DFT results

When a 2D form of MoTiSe$_{4}$ (lattice fixed to that of HfTiSe$_{4}$) is calculated with PBEsol, the vacuum work function is 5.28 eV.
When a sheet of ZnSiTe3 is calculated with LDA (remark: doubtful), the vacuum work function is 4.98 eV.
When a 2D form of C (strained +1.2% along both in-plane axes) is calculated with PW91, the vacuum work function is 4.42 eV.
We ran PBEsol on a 2D form of NaGaSSe (remark: doubtful) and found that its vacuum work function is 6.37 eV.
When a 2D form of Ga$_{2}$SeTe$_{2}$ (lattice fixed to that of Sb$_{2}$SeTe$_{2}$) is calculated with HSEsol (remark: doubtful: this k-mesh is coarse for a metal), the vacuum work function is 5.81 eV.
When a sheet of PdTa2S5Se (+2% uniaxial strain along a shortest lattice vector) is calculated with PBEsol (remark: doubtful), the vacuum work function is 5.50 eV.
When a 2D form of TaSnS$_{4}$ (strained +2.4% along both in-plane axes) is calculated with LDA, the vacuum work function is 5.82 eV.
We ran PBEsol on a 2D form of AgGaSeTe (lattice fixed to that of InGaSeTe) and found that its vacuum work function is 5.18 eV.
We ran LDA on a 2D form of GeSb$_{2}$Se$_{4}$ (strained +2.4% along both in-plane axes) (remark: doubtful) and found that its vacuum work function is 5.99 eV.
We ran LDA on a sheet of VNbS4 (+4% biaxial strain in its plane) and found that its vacuum work function is 6.36 eV.
When a 2D form of CdSnS$_{3}$ (strained +0.75% along both in-plane axes) is calculated with PBEsol (remark: doubtful), the vacuum work function is 6.58 eV.
When a 2D form of MnAlP$_{2}$S$_{6}$ is calculated with PBEsol, the vacuum work function is 4.05 eV.